First-principles data

Task: estimate the LAK on r²SCAN geometries result for the metal atom (of those within 4 Å) whose 1s level changes most at interstitial H (charge +1) in low-density amorphous InGaZnO4 (5.24 g/cm³) (remark: such values missed their lab check; a learned potential made the glass; some sites aren't minima in HSE06).
Answer: size of the quadrupole coupling C_Q of ⁷¹Ga (mean over 11 sites where that is Ga) 16.5 MHz, size of the quadrupole coupling C_Q of ⁷¹Ga (lowest of 11 sites where that is Ga) 7.0 MHz, size of the quadrupole coupling C_Q of ⁷¹Ga (highest of 11 sites where that is Ga) 28.6 MHz and scatter (1σ) of the size of the quadrupole coupling C_Q of ⁷¹Ga (over 11 sites where that is Ga) 6.3 MHz

Task: estimate the r²SCAN+rVV10 result for a 4-layer stack of BN in Ab Ca Ab Bc stacking (sites lettered from the bottom, anions in capitals).
Answer: lattice constant (fixed at the lone layer's) 2.498 Å, electrostatic potential step (vacuum above minus below) 123.3 mV and out-of-plane 2D polarization (positive upward) 1.092 pC/m

Q: What does PBEsol on HSE06 geometries give for Ge at the Si position (Ge_Si) in β-silicon nitride (space group P63/m) (charge -1, spin 1/2, about Cs symmetry, nucleus: N with 2 Si at 1.65 to 1.69 Å and 1 Ge at 1.92 Å, 1.92 Å from the atom with the most spin, mean of 2 alike) (remark: this charge is never the stable one)?
A: The isotropic ¹⁴N hyperfine coupling a is 82.6 MHz, the axial ¹⁴N hyperfine coupling b (A∥ = a + 2b) is 6.45 MHz, the quadrupole coupling eQVzz/h of ¹⁴N is -1.82 MHz and the net spin on the atom (in its Voronoi cell) is 0.154 electrons.

Q: What does HSE06+D3(BJ)//r²SCAN+rVV10 give for a cluster of 6 W atoms on α-cristobalite SiO2(101) with 4.9 surface F per nm² (lowest form found, unreacted with the surface) (remark: the same calculation in r2SCAN+rVV10 missed its lab check; rests on an intact structure that is metastable against reacting with the surface)?
A: The binding energy per atom against isolated adatoms (positive if bound) is 4.09 eV and the binding energy per atom against free atoms (positive if bound) is 4.44 eV.

Task: estimate the TASK on r²SCAN geometries result for Se-doped GaN (P63mc, 2.78% of N sites substituted, 1.2×10²¹ cm⁻³) (periodic array of neutral dopants, at the undoped r2SCAN lattice, no spin-orbit coupling) (remark: not checked against measurements).
Answer: Fermi level above the conduction band edge (undoped host with as many electrons in jellium) 1.334 eV

Task: estimate the optB88-vdW//r²SCAN+rVV10 result for HfCl4 adsorbed on a full inhibitor layer of hexanethiol (bound by HexSH + OH* → C6H13S* + H2O; 4.2 per nm²), less one molecule per cell, on amorphous HfO2 surface with an OH density of 6.7 nm⁻² (1.19 nm² cell) (remark: not checked against measurements; includes a rearrangement of the surface; one patch of a glass that a learned potential made).
Answer: molecular adsorption energy (negative if bound) -1.81 eV

Q: What does r2SCAN meta-GGA give for an O atom (bonded to 1 In and 2 Ga; 2.76 Å from the defect) at an O vacancy holding one H (charge +1; as H on metal; the missing O was bonded to 1 In and 3 Ga; nearest metals Ga at 2.1 Å, Ga at 2.1 Å, In at 2.2 Å, Ga at 2.4 Å and Ga at 3.2 Å) in non-crystalline In-Ga oxide of metal composition In:Ga = 1:2 (remark: not checked against measurements; a learned potential made the glass; without the cell's charged background, about 0.2 eV higher per unit of positive charge; with the core hole its sign may differ)?
A: The initial-state O 1s binding-energy shift (relative to its element's mean in the defect-free film) is -0.16 eV and the initial-state O 1s binding-energy shift (relative to the same atom without the defect) is -0.18 eV.

Q: What does r²SCAN+rVV10 give for the etch step *AlCl + *Cl → AlCl2(g) (the Al is an adatom, and takes Cl from the terrace) on RuAl(110) with a terrace Cl coverage of 4.0 nm⁻² (1.00 nm² cell) (remark: not checked against measurements; r2SCAN+rVV10's magnetism here may be an artefact; the open-shell product is less sure)?
A: The overall barrier (largest rise from any state to a later one, desorption included) is 3.98 eV.

Q: What does optB88-vdW//rev-vdW-DF2 give for CH3F/Mo(110) (remark: the same calculation in rev-vdW-DF2 missed its lab check)?
A: The adsorption energy (negative if bound) is -0.38 eV and the formation energy (against CH4(g), HF(g) and H2(g)) is 0.69 eV.

Task: estimate the HSE06 hybrid DFT result for the complex formed by a C interstitial and Zn on a lattice site (C_i–Zn_Si) in silicon-I (charge -1, spin 1/2, about C2v symmetry, nucleus: Si with 4 Si at 2.37 to 2.46 Å, 3.84 Å from the atom with the most spin, mean of 2 alike) (remark: a lower, rearranged state exists).
Answer: net spin on the atom (in its Voronoi cell) 0.002 electrons, net s spin on the atom (in its PAW sphere) -0.001 electrons and net p spin on the atom (in its PAW sphere) -0.001 electrons

Task: estimate the transition-state theory on rev-vdW-DF2//r²SCAN+rVV10 result for the reaction [C2H3O2]* + Hf(MeCp)2Me(OMe) → Me* + [C2H3O2]Hf(MeCp)2(OMe)* (Hf(MeCp)2Me(OMe) = methoxo(methyl)bis(methylcyclopentadienyl)hafnium) at a full inhibitor layer of acetic acid (bound by AcOH → C2H3O2* + ½ H2; 7.6 per nm²) on bare Ru(0001) (1.57 nm² cell, gas at 10 Pa) (remark: not checked against measurements; from a constrained structure, not a true saddle; with estimated vibrations).
Answer: log10 of the rate constant of the reaction from the adsorbed state in s⁻¹ (250 °C) -32.7

Q: What does r²SCAN+rVV10 give for the reaction Si-H + HBr → Si-Br + H2 of one molecule with one Si-H bond in a-SiN:H ([H] = 20 at.%, cell composition Si44N62H26) (at one 1.48 Å bond picked as typical, with the attacked Si bonded to 2 H and 2 N, and the leaving H to 1 Si, in the product) (remark: the glass is a bond-switching model)?
A: The distance from the attacked Si to the molecule's Br is 2.22 Å.

Task: estimate the r²SCAN+rVV10 result for tetragonal (P42/nmc) ZrO2 with Gd on 6.25% of the cation sites and compensating vacancies on 1.56% of the O sites (clamped to the polar phase's (111) plane at +3% biaxial strain, in its own lowest orientation, one quasi-random Zr30Gd2O63 cell) (remark: not checked against measurements; the tetragonal cell is distorted, and is tetragonal only on average).
Answer: shortest edge of the pseudocubic cell 5.156 Å, middle edge of the pseudocubic cell 5.162 Å and longest edge of the pseudocubic cell 5.276 Å

Task: estimate the DFT-LDA result for rutile TiO2 codoped with 1 Al_Ti and 1 F_O per 8 f.u. (lowest arrangement found, (001) film at -2% biaxial strain, space group Cm, the ideal rutile cell's axes a ≤ b, single domain at 0 K and fixed strain) (remark: the same calculation in r2SCAN+rVV10 missed its lab check; undoped rutile TiO2 comes out much too soft).
Answer: lowest principal static permittivity 63.6, middle principal static permittivity 87.1 and highest principal static permittivity 103

Q: What does r²SCAN+rVV10 give for the ligand transfer F* + SiCl4 → Cl* + SiFCl3, which hands Cl to a top Sn atom (originally bonded to 6 F) on SnF4 (001) (1.65 nm² cell)?
A: The zero-point correction to the activation barrier (from the adsorbed state) is 0.00 eV, the zero-point correction to the transition-state energy (relative to the separated reactants) is 0.02 eV, the zero-point correction to the adsorption energy before reaction is 0.02 eV and the zero-point correction to the reaction energy (from the separated reactants to the separated products) is 0.01 eV.

Q: What does RPBE on r²SCAN geometries give for Ag substituted at the W position in non-crystalline WSi2 (mean over sites) (remark: not checked against measurements; a learned potential made the glass)?
A: The substitution energy (against bulk Ag and bulk W) is 1.82 eV.